Computed values

LaCa4SbTe4 (Cmcm) by DFT (r2SCAN) -> cohesive energy 4.21 eV/atom
RuK3O5 (I4/mcm) by DFT (r2SCAN) -> cohesive energy 3.85 eV/atom